Computed values

Na5Sn2 [R-3m, rhombohedral], r²SCAN geometry by PBEsol -> product of bulk resistivity and electron mean free path for current along a, with constant mean free path 31.3 ×10⁻¹⁶ Ω m², product of bulk resistivity and electron mean free path for current along c, with constant mean free path 50.3 ×10⁻¹⁶ Ω m², constant-mean-free-path ρλ (harmonic mean over the three principal axes) 35.8 ×10⁻¹⁶ Ω m²
the second transition state in the aqueous cleavage of the Si-O bond of SiF3-OSiH3 (a cluster model of SiO2) by acid hydrolysis with H3O⁺, 3 further explicit waters, etchant at 1 mol/L, associative path; at this point: H transfer by B3LYP-D4/C-PCM -> length of the Si–O bond to the leaving group 1.633 Å, imag. freq. (abs. value) 499 cm-1
gaseous ReBr, name: rhenium monobromide by CCSD(T)//ωB97X-D3(BJ) (remark: not checked against measurements) -> anion vertical detachment energy 1.96 eV
Cu(111) (clean) vs. a-TiO2 (4.1 OH nm⁻²), initial uptake of Hf(NO3)4 with no inhibitor, under 10 Pa of precursor by transition-state theory on rev-vdW-DF2//r2SCAN+rVV10 (no better than guessing on published processes) (remark: this method missed its lab check on sticking probabilities; first steps on ideal surfaces, not a film's selectivity; one patch of a glass that a learned potential made; this approach missed its lab check on selectivity; uptake on Cu(111) may be too high) -> log10 of the uptake selectivity for Cu(111) over TiO2 (ratio of rates) at 150 °C 0.6, log10 of the uptake selectivity for Cu(111) over TiO2 (ratio of rates) at 250 °C 1.0, log10 of the uptake selectivity for Cu(111) over TiO2 (ratio of rates) at 350 °C 1.6